{"compound": "clean ruthenium (0001) surface", "system": "reaction RuO4 → RuO3* + O* at a full inhibitor layer of methanesulfonic acid (bound by MeSO3H → CH3SO3* + ½ H2; 5.7 per nm²), surface cell area 1.57 nm²", "method": "r2SCAN+rVV10", "remark": "includes a rearrangement of the surface; the inhibitors move aside, over an unknown barrier", "shorter of the two reacting Ru-O distances at the TS [angstrom]": 1.99, "longer reacting Ru–O bond distance at the saddle point [angstrom]": 2.53}
{"compound": "amorphous SiO2 with 4.1 OH per nm²", "system": "reaction [C2H3O2]* + Ru(dmbd)(CO)3 → [C2H3O2]Ru(dmbd)(CO)2* + CO (Ru(dmbd)(CO)3 = tricarbonyl(2,3-dimethylbutadiene)ruthenium) at a full inhibitor layer of acetic acid (bound by AcOH + OH* → C2H3O2* + H2O; 3.4 per nm²), 1.45 nm² cell", "method": "r2SCAN+rVV10", "remark": "an unconfirmed saddle; one patch of a glass that a learned potential made; the slab has a lower form", "reacting Ru–O bond distance at the saddle point [angstrom]": 2.67, "reacting Ru–C bond distance at the saddle point [angstrom]": 2.57}